Simulation summary

## Ag16Mg7SnGe8O32 (I-4), (101) surface
DFT (r2SCAN) results
E_surf: 0.67 J/m^2

## triclinic MgZr7Ta8C16 (P-1, triclinic)
DFT (r2SCAN) results
volume per atom: 11.9 Å³/atom

## monoclinic Hg2I3Br (Cm, monoclinic), (11-1) slab
r²SCAN+rVV10 results
E_surf: 0.15 J/m^2

## triclinic AuIn24As7Se48 (P1, triclinic)
r²SCAN+rVV10 results
K_0: 27 GPa

## orthorhombic Mg2ZnS3 (Cmc21, orthorhombic), gap: HSE06, wavelength: 589, thickness: 500
r²SCAN with independent particles and HSE06's gap, at 589 nm results
sub-direct-gap refractive index n(589 nm): 2.13
Δn at 589 nm (for hν < direct E_g): 0.017

## tetragonal Mn11Pd21 (P4/mmm, tetragonal)
DFT (r2SCAN) results
shear modulus of elasticity: 60 GPa
elastic modulus: 158 GPa

## double perovskite Ca2AlTaO6
hybrid DFT (HSE06) results
theoretical band-gap energy: 5.91 eV

## Ba2CdB6O12 (R-3)
PBEsol ΔSCF results
Stokes shift energy of trivalent cerium: 0.23 eV

## tetragonal CeZnGe2 (I4/mmm, tetragonal)
DFT (r2SCAN) results
volume per atom: 20.6 Å³/atom

## rhombohedral InSbTe2 (R-3m, rhombohedral)
r²SCAN+rVV10 results
shear modulus of elasticity: 25 GPa
elastic modulus: 63 GPa

## Pd3Pt2Sb (Cmmm)
DFT (r2SCAN) results
volume per atom: 15.8 Å³/atom

## rhombohedral LiHoS2 (R-3m, rhombohedral), (0001) slab
r²SCAN+rVV10 results
remark: may be polar
E_surf: 1.49 J/m^2

## cubic Cs16SeF15 (Fm-3m, cubic), (110) slab
DFT (r2SCAN) results
remark: perhaps lowered by a distortion
E_surf: 0.10 J/m^2

## monoclinic ZnHf6N3 (P21/m, monoclinic)
DFT (r2SCAN) results
formation energy: -1.20 eV/atom

## karrooite (MgTi2O5) (Cmcm), Cr on Mg's site
the study of a defect in HSE06 (with r²SCAN's lattice and size correction) results
donor ionisation energy E_C − E_D calculated with HSE06: 0.42 eV
deepest defect transition level measured from the nearer of the VBM and CBM (HSE06): 1.98 eV

## rhombohedral Cu3VTe3Se (R3m, rhombohedral), (10-11) slab
r²SCAN+rVV10 results
semilocal electron affinity χ = E_vac − E_C: 3.65 eV
semi-local DFT ionization potential (IP): 4.29 eV